Computed values

In1 Pd9 Sn2 (#123)
functional: r2SCAN
bulk modulus: 164 GPa

Mg2 Na1 O10 V3 (#2)
functional: r2SCAN
bulk modulus: 78 GPa

Cu2ZnF8 (P21/c)
functional: r2SCAN
bulk modulus: 45 GPa

Be1 La3 S7 V1 (#173)
functional: r2SCAN
bulk modulus: 60 GPa

C₁₂H₁₈O₄ (#9)
functional: r²SCAN+rVV10
bulk modulus: 12 GPa

triclinic Cu₄O(AsO₄)₂
functional: r2SCAN
bulk modulus: 75 GPa

Cu2 Y3 (#127)
functional: r2SCAN
bulk modulus: 63 GPa

P1 Sc3 Te1 (#11)
functional: r2SCAN
bulk modulus: 80 GPa

Sc4RhAl (F-43m)
functional: r2SCAN
bulk modulus: 82 GPa

Ca2Pt4Ga3Sn (P-4m2)
functional: r2SCAN
bulk modulus: 116 GPa

Ba6O3NF2 (C2/m)
functional: r2SCAN
bulk modulus: 63 GPa

Nb2CrSi6 (C222)
functional: r2SCAN
bulk modulus: 170 GPa

Fe3 Ta2 Zr1 (#123)
functional: r2SCAN
bulk modulus: 181 GPa

Ge2 Mg4 Pt1 Ru1 (#187)
functional: r2SCAN
bulk modulus: 99 GPa

Ti1 Zn1 Zr2 (#123)
functional: r2SCAN
bulk modulus: 96 GPa

Pd6 Rh1 Ta1 (#139)
functional: r2SCAN
bulk modulus: 206 GPa